Calculated properties

With PBE, we obtain for Cu$_5$In$_3$O$_4$ (space group P2) a shortest distance between two atoms of 1.837 Å.

With PW91, we obtain for the (110) surface of CsCl-type AgLi (space group Pm$\bar{3}$m) (8.9 Å film) a density of states within about 0.2 eV of the Fermi level of 0.308 states/eV per atom.

With RPBE, we obtain for Ni6GaSi (space group P4/mmm) (remark: doubtful) a density of states within about 0.4 eV of the Fermi level of 0.714 states/eV per atom and a spin polarisation near the Fermi level of -25.06 %.

With PBE, we obtain for substitutional Si on the Al site (next to 3 Ag, 6 Al, 1 Ni and 1 Pt) in Al$_6$Ag$_2$NiPt (space group Cm) (8.33% Si) a density of states within about 0.4 eV of the Fermi level of 0.232 states/eV per atom.

Calculations on the (11$\bar{2}$0) surface of CSi$_3$ (space group P3m1) (5.1 Å film) with PET-OMAD-S (machine-learned potential) yield a surface energy of 1.01 J/m2.

Calculations on the (010) surface of AlGaSb$_2$ (space group Cm) (5.5 Å film) with PBE yield a mean distance to the nearest neighbour of 2.869 Å, a distance between the film's outermost nuclei of 3.503 Å and a shortest distance between two atoms of 2.786 Å.

With PBE, we obtain for the (001) surface of rocksalt scandium phosphide (space group Fm$\bar{3}$m) (10.6 Å film) a work function of 4.38 eV.

With PBE, we obtain for a film with its surfaces parallel to the (110) planes of ZnMgO$_2$ (about 8 Å thick ({100} on the underlying cubic axes)) an electron affinity of 3.18 eV.

With LDA, we obtain for a nanosheet of CdI2-type iron(II) bromide (space group P$\bar{3}$m1) (2 layers) a work function of 5.07 eV.

Calculations on Cd substituting for Tl in L12 LaTl3 (space group Pm-3m) (1 in 24) with r2SCAN yield a lattice constant a of 4.858 Å, a mean distance from the doped site to its 12 nearest neighbours of 3.406 Å and a change in volume per atom of -0.364 %.

Calculations on the (100) surface of monoclinic GaInO$_3$ (space group C2/m) (19.0 Å film) with HSE06@PBE (remark: doubtful: differences from other cells or methods may come from unequal k-meshes, smearings or other settings) yield a calculated band gap of 3.36 eV. Experiment gives bulk GaInO3 (β-Ga2O3 type, C2/m) a band gap of 3.3 eV (approximate).

Calculations on a nanosheet of SnGeBi$_4$Te$_8$ (space group C2/m) (1 layer) with LDA (remark: doubtful: it includes the strain energy of another functional's geometry) yield a formation energy of -0.15 eV/atom.